{"formula": "cyclo[CCHCHCHCHCH] adsorbed on Si-terminated C49-TiSi2(021) (axes a < c < b)", "xc": "rev-vdW-DF2", "smallest bond length between C of the adsorbate and Si of the surface [Å]": 1.92, "longest C–C bond in the adsorbed species [Å]": 1.42}
{"formula": "amorphous SiO2 with 4.1 Si-CH3 per nm²", "case": "etch step (*O)3Si(CH3) + HF(g) + H2O(g) → (*O)3SiF + CH4(g) + H2O(g) (HF replacing CH3, with H2O as the proton's relay), at a site where one Si atom starts bonded to O at 1.62, O at 1.64, O at 1.67, C at 1.85 Å, 1.45 nm² cell", "xc": "transition-state theory on RPBE//r2SCAN+rVV10", "remark": "r2SCAN+rVV10 missed its lab check on barriers; a lower path may exist; may include the release of crowding strain; one patch of a glass that a learned potential made; one site of one small amorphous model", "log10 of the unimolecular rate constant in s⁻¹ at 25 °C, adsorbed state to transition state": -29.0, "log10 of the unimolecular rate constant in s⁻¹ at 250 °C, adsorbed state to transition state": -11.9, "log10 of the unimolecular rate constant in s⁻¹ at 600 °C, adsorbed state to transition state": -2.9}